1. silicon–argon neutral-atom pair in isolation, zero of energy at infinitely separated atoms, lowest electronic state obtained: scalar-relativistic LDA (remark: not checked against measurements) interaction energy (0.45 Å apart) 858.7 eV, interaction energy (0.5 Å apart) 636.5 eV, interaction energy (0.6 Å apart) 375.4 eV, interaction energy (0.7 Å apart) 240.1 eV, interaction energy (0.8 Å apart) 163.6 eV, interaction energy (0.9 Å apart) 114.1 eV
2. boron–barium neutral-atom pair in isolation, zero of energy at infinitely separated atoms, lowest electronic state obtained: scalar-relativistic MP2 (remark: not checked against measurements) interaction energy (1.6 Å apart) 5.195 eV, interaction energy (1.8 Å apart) 1.931 eV, interaction energy (2 Å apart) 0.382 eV
3. silver–iridium neutral-atom pair in isolation, zero of energy at infinitely separated atoms, lowest electronic state obtained: scalar-relativistic PBE0 (remark: not checked against measurements; lacks spin-orbit coupling, which matters here) interaction energy (1.8 Å apart) 6.482 eV, interaction energy (2 Å apart) 1.227 eV, interaction energy (2.2 Å apart) -0.963 eV, interaction energy (2.4 Å apart) -1.713 eV
4. bromine–bismuth neutral-atom pair in isolation, zero of energy at infinitely separated atoms, lowest electronic state obtained: scalar-relativistic r2SCAN (remark: not checked against measurements) interaction energy (0.35 Å apart) 9939.7 eV, interaction energy (0.4 Å apart) 6873.8 eV, interaction energy (0.45 Å apart) 4845.8 eV, interaction energy (0.5 Å apart) 3458.9 eV, interaction energy (0.6 Å apart) 1880.5 eV, interaction energy (0.7 Å apart) 1103.7 eV